Calculated properties

optB88-vdW//rev-vdW-DF2 run on the reaction CH3CHC(C)O* + O* → CH2CHC(C)O* + OH* on Ru(10-15) (remark: the same calculation in rev-vdW-DF2 missed its lab check) finished: activation barrier from the separately adsorbed reactants = 1.74 eV
r2SCAN meta-GGA run on cobalt aluminide (CoAl) (Pm-3m, #221), one S atom captured by the Al monovacancy, S adjacent to 8 Co and 6 Al (remark: run without spin, though r2SCAN would give the crystal moments) finished: shortest S-Co distance = 2.34 Å, shortest S-Al distance = 2.90 Å, distance of S from the nearest ideal Al site (a vacated one) = 0.00 Å
r2SCAN meta-GGA run on Cl at the Σ13 (510)[001] symmetric tilt grain boundary in fcc Cu, most stable site, one solute atom per 0.98 nm² finished: shortest Cl-Cu distance from the solute = 2.25 Å, Bader charge of the Cl solute = -0.61 e, Voronoi volume of the Cl solute = 14.6 Å³
LAK on r2SCAN geometries run on amorphous Ga2O3 (a-Ga2O3), O atom (bonded to 3 Ga; 3.19 Å from the defect) at interstitial H (charge -1; as a hydroxyl; nearest metals Ga at 2.4 Å, Ga at 2.7 Å, Ga at 3.6 Å, Ga at 3.7 Å and Ga at 3.7 Å) (remark: such values missed their lab check; a learned potential made the glass; metals trap two of the electrons, and in HSE06 such forms are almost never as stable as charge +1) finished: quadrupole coupling C_Q of ¹⁷O = 4.69 MHz
r2SCAN+rVV10 run on one Mg atom on free-standing graphene with a six-atom hole (one ring) (remark: this method missed its lab check) finished: binding energy (at its deepest site, against the free atom, positive if bound) = 4.59 eV, energy relative to bulk Mg (at its deepest site) = -2.78 eV, energy relative to an adatom on the pristine sheet (at its deepest site) = -4.45 eV
HSE06 + Boltzmann transport with a constant mean free path run on Al2Ga2Ca (I4/mmm, #139), after r2SCAN structural relaxation (remark: not checked against measurements) finished: transverse orbital magnetoresistance Δρ/ρ (averaged over three axes, with field times mean free path at 100 T nm) = 3.9 %, transverse orbital magnetoresistance Δρ/ρ (averaged over three axes, with field times mean free path at 1000 T nm) = 71 %, longitudinal orbital magnetoresistance Δρ/ρ (averaged over three axes, with field times mean free path at 100 T nm) = 2.1 %, longitudinal orbital magnetoresistance Δρ/ρ (averaged over three axes, with field times mean free path at 1000 T nm) = 22 %
RPBE//rev-vdW-DF2 run on platinum silicide (PtSi) (Pnma, #62), (102) face, outer planes as cut: Si/Si/Pt/Si at depths of 0.0/0.1/0.3/0.4 Å, axes: 5.7 × 3.6 × 6.0 Å (remark: not checked against measurements) finished: work function = 4.87 eV [measured: PtSi (Pnma): work function 5.4 eV (300 K)]
r2SCAN-D4/SMD//B3LYP-D4 run on Ge–Si hydrolysis (cluster: GeH(SiH3)F-SiH3, model for: SiGe, reagent and solvent: water), in neat water with 3 additional explicit waters, associative route (remark: this method missed its lab check; ωB97M-V's barriers for Ge and SiGe are far above those from measured etch rates) finished: Gibbs energy barrier at 25 °C (largest rise from the reactants or any minimum reached first) = 150.4 kJ/mol, log10 of the Eyring rate per bond in s⁻¹ (25 °C, in pure water) = -13.6